According to MACE-MPA-0+D3(BJ) (machine-learned potential), HfSeTe in P2/m, #10 has a lowest ω_opt(Γ) (< 0 if imaginary) of 52.76 1/cm.
According to LDA, gallium aluminum phosphide (Ga5AlP6) in P31m, #157 has an E_form of -0.45 eV/atom.
According to PET-OMat-S (machine-learned potential), ZrCo6SiGe5 in P-6m2, #187 has a polycrystalline shear modulus in the Voigt-Reuss-Hill approximation of 93.82 GPa, an E_Hill of 238.2 GPa, a single-crystal elastic constant C11 of 291.1 GPa, a single-crystal elastic constant C12 of 97.18 GPa, a single-crystal elastic constant C13 of 91.91 GPa and a single-crystal elastic constant C33 of 427.5 GPa.
At the GLLB-SC level, willemite-II silicon nitride in I-43d, #220 shows an effective mass of electrons of 0.67 m₀. In the lab, Si3N4 (amorphous) shows an electron mass of 0.5 m_e (film, approximate value).
According to AM05, aluminum phosphate (AlPO4) in I-4, #82 (+1.2% uniaxial strain along [110]) (remark: without LO-TO splitting) has a highest phonon wavenumber at q = 0 (without LO–TO splitting) of 1058 1/cm.
According to r2SCAN, yttrium niobate (YNbO4) in P2_1, #4 (-3% biaxial strain in the (001) plane) (remark: doubtful) has a shortest O nearest-neighbour distance of 1.900 Å.
According to PBE, Ca6ZrO8 in Fm-3m (remark: doubtful) has a mh* (harmonic average over directions) of 1.355 m₀.
At the LDA level, CoNiGeSi in P21 (-1.5% biaxial strain in the (010) plane, other dimensions held) shows an electronic density of states near the Fermi level (within about 0.2 eV) of 0.458 states/eV per atom.